DFT results

| Compound | Space group | Case | Theory | Result | expt. |
|---|---|---|---|---|---|
| rhombohedral Hf2Te3(10-10) slab | R-3, rhombohedral | 7.9 Å thick | vdW-DF-cx | work function φ 4.4 eV | - |
| MnPtCu2 | P4/mmm | neutral Mn-on-Pt antisite, 32-atom cell | DFT-LDA | D(E) averaged from about 0.4 eV below to about 0.4 eV above E_F 0.557 states/eV per atom; spin polarisation near the Fermi level -29.40 %; net spin magnetic moment per cell 36.23 μB; maximum site-projected spin moment 3.669 μB | - |
| tetragonal ScRu2P2 | I4/mmm, tetragonal | - | DFT (PBEsol) | lowest optical-branch frequency at the BZ center (negative for an imaginary mode) 117.8 cm⁻¹ | - |
| tetragonal La5Au(110) slab | P4/mmm, tetragonal | 7.9 Å thick | SevenNet-0 (machine-learned potential) | E_surf 0.5 J m⁻² | - |
| tetragonal Mn2FePtNi2(110) slab | P4mm, tetragonal | 7.7 Å thick | PET-OMat-S (machine-learned potential) | E_surf 1.9 J m⁻² | - |
| hexagonal Mg2FeGa3 | P63/mmc, hexagonal | - | HSE03 | calculated E_gap 0.0 eV | - |
| cubic palladium silicide | Fm-3m, cubic | - | HISS | D(E) averaged from about 0.2 eV below to about 0.2 eV above E_F 0.489 states/eV per atom; average v_F 6.744 10⁵ m/s | - |
| ZnAs2 | Pna21 | - | DFT-LDA | directionally averaged hole effective mass (harmonic mean) 0.427 m_e | ZnAs2 (monoclinic, P21/c): hole mass 2.45 m_e |
| monoclinic PdAgO2(100) slab | C2/m, monoclinic | 11.5 Å thick | r2SCAN meta-GGA | average nearest-neighbor distance 2.063 angstrom; z_max − z_min of the slab's atomic positions 10.08 angstrom; minimum atomic pair distance r_min 1.984 angstrom | - |
| rhombohedral SrPd2In | R-3m, rhombohedral | - | DFT (PBEsol) | bulk modulus B 55 GPa | - |
| orthorhombic La2TeS2 | Fddd, orthorhombic | - | r2SCAN meta-GGA | formation energy referenced to the Fddd phases of La2Te3 and La2S3 -11.77 meV per atom | - |
| Ni2Sn | P63/mmc | Al substituting for Ni (11-fold site), 1 in 24 | r2SCAN meta-GGA | cell length a 4.267 angstrom; c 5.255 angstrom; average nearest-neighbor distance at the 11-coordinate dopant site 2.650 angstrom; volume change per atom 1.604 % | - |